Sr₂Au₄GeSi₃ in P4̄m2, #115 by DFT-r2SCAN -> energy width ΔE of the hyperbolic window 0.00 eV, average imaginary part of the interband relative permittivity (800–2500 nm) 29